Ca$_2$GaPt$_7$Si$_3$ (I-4m2), La at the Ca position, site fraction 1/4; HSE06; substitution energy: -0.67 eV
IrNi$_5$ (C2/m), (100) face, 15.0-Å-thick slab; r2SCAN; density of states within about 0.2 eV of the Fermi level: 1.008 states/eV per atom; spin polarisation near the Fermi level: -65.33 %; largest spin moment on one atom: 0.982 μB